Computed values

Within r²SCAN+rVV10, InCsO2 [R-3m, no. 166] is found to have a compression modulus of 100 GPa.

WPb2BaO6 [P2_1/m, no. 11] was studied in DFT-r2SCAN, where its compression modulus equals 23 GPa.

Within DFT-r2SCAN, Tl5RhLa [P4/mmm, no. 123] is found to have a compression modulus of 63 GPa.

ZnCu2Zr [Fm-3m, no. 225] was studied in DFT-r2SCAN, where its compression modulus equals 137 GPa.

Within DFT-r2SCAN, Ru2ZnB2 [I41/amd] is found to have a compression modulus of 213 GPa.

Within r²SCAN+rVV10, B2O3 [C2/c, no. 15] is found to have a compression modulus of 60 GPa. Measurements on B2O3 (amorphous, glass) find a bulk modulus of 14.2 GPa (ultrasonic).

NbCo2Al5 [I4/mmm] was studied in DFT-r2SCAN, where its compression modulus equals 157 GPa.

Pd2Y [Fd-3m, no. 227] was studied in DFT-r2SCAN, where its compression modulus equals 131 GPa.

Within r²SCAN+rVV10, Tl2Au3NaAs2 [R3m, no. 160] is found to have a compression modulus of 40 GPa.

SnPd2Li4Si [P-4m2, no. 115] was studied in DFT-r2SCAN, where its compression modulus equals 79 GPa.

Within r²SCAN+rVV10, SnRb2O3 [Cmcm, no. 63] is found to have a compression modulus of 54 GPa.

In3Au2Lu3Li [P-62m, no. 189] was studied in DFT-r2SCAN, where its compression modulus equals 80 GPa.